First-principles data

Formula; System; Functional; Remark; Result
*MoOCl4 → *MoOCl3 + *Cl on Mo(321) predosed with boron to 16.2 atoms nm⁻²; 1.11 nm² cell; harmonic transition-state theory on optB88-vdW//rev-vdW-DF2; "the same calculation in rev-vdW-DF2 missed its lab check on clean surfaces' barriers; it may split as it lands; the search may have missed a lower arrangement of the layer; may be too fast, as any rise to the separated fragments isn't counted"; "log10(kf/s⁻¹) at 200 °C 12.5; log10(kf/s⁻¹) at 300 °C 12.5; log10(kf/s⁻¹) at 400 °C 12.5"
RhCl(PF3)2* dissociation into RhCl(PF3)* and PF3* on Al-precovered Rh(111) (11.4 Al/nm²); 1.57 nm² cell; harmonic transition-state theory on RPBE//rev-vdW-DF2; "the surface itself rearranges; the layer rearranges into a lower form than its reference; an adsorbed state may be short-lived; it may split as it lands; counts from the reactant's rearranged layer; the top may be too high, as its layer is in a higher form than the reactant's; the search may have missed a lower arrangement of the layer; may be too fast, as any rise to the separated fragments isn't counted"; "log10(kf/s⁻¹) at 200 °C 1.9; log10(kf/s⁻¹) at 300 °C 3.9; log10(kf/s⁻¹) at 400 °C 5.3"
HCOOH* dissociation into HCO* and OH* on O-precovered Ru(10-15) (8.9 O/nm²); 1.35 nm² cell; harmonic transition-state theory on rev-vdW-DF2; "this method missed its lab check on clean surfaces' barriers; the barrier may be too high, as the path starts above the reactants' lowest state; the layer rearranges into a higher form than its reference, and a lower one may exist; the search may have missed a lower arrangement of the layer"; "log10(kf/s⁻¹) at 200 °C -0.4; log10(kf/s⁻¹) at 300 °C 1.9; log10(kf/s⁻¹) at 400 °C 3.5"
formation of cyclo[C(CH2CH)CHCHCHCH]* and H* from cyclo[C(CH2CH2)CHCHCHCH]* on the Ir(100) facet; -; harmonic transition-state theory on optB88-vdW//rev-vdW-DF2; the same calculation in rev-vdW-DF2 missed its lab check on barriers; "log10(kf/s⁻¹) at 200 °C 11.6; log10(kf/s⁻¹) at 300 °C 11.8; log10(kf/s⁻¹) at 400 °C 12.0; log10 of the reverse rate constant in s⁻¹ at 300 °C, per site at unit coverages 7.1"
reaction Cu(hfac)* → Cu* + hfac* on Al/Cu-terminated θ-CuAl2(101); hfac: hexafluoroacetylacetonate; harmonic transition-state theory on r2SCAN+rVV10//rev-vdW-DF2; "the same calculation in rev-vdW-DF2 missed its lab check on barriers; the saddle has no imaginary mode on a rigid slab; the surface itself rearranges; the barrier may be far too high, as the path may not begin at the reactant's lowest pose"; "log10(kf/s⁻¹) at 200 °C 4.1; log10(kf/s⁻¹) at 300 °C 5.8; log10(kf/s⁻¹) at 400 °C 6.9"